We ran PET-OMAD-S (machine-learned potential) on lithium aluminum disulfide (LiAlS2) (P-4m2, #115) (remark: without LO-TO splitting) and found that its highest Γ-point phonon frequency is 481 cm-1.
When sodium lithium gallium telluride (NaLiGa2Te4) (I-4, #82) is calculated with LDA, the heat of formation is -0.54 eV/atom.